DFT results

compound; symmetry; theory; calculated band gap [eV]
PbSi2Ge3; C222; HSE06; 0.39
trigonal Al4CuAg2Ir; #156; vdW-DF; 0.00
NbWO4; Cmmm; HSE06; 0.00
Cs2GeF6; Fm-3m; GW (G0W0@r2SCAN); 10.82